triclinic Y4NiMn3O12 (P-1) was studied in r2SCAN+U, where its magnetic polarization J equals 0.68 T.
orthorhombic Fe2CoNi3 (Cmmm) was studied in r2SCAN, where its net magnetization equals 1.64 μB per atom.
orthorhombic CaY5Rh6 (Immm) was studied in r2SCAN, where its elastic modulus c11 equals 162 GPa, its elastic modulus c12 equals 80.0 GPa, its elastic modulus c13 equals 85.8 GPa, its elastic modulus c22 equals 166 GPa, its elastic modulus c23 equals 81.7 GPa and its elastic modulus c33 equals 162 GPa.
monoclinic CuAu5Ge (C2/c) was studied in r2SCAN, where its volume equals 17.5 Å3/atom.